{"formula": "cubic LiIn4GeBi3", "sg": "P-43m, No. 215", "case": "(310) face", "xc": "r2SCAN+rVV10", "surface energy [J/m²]": 0.63}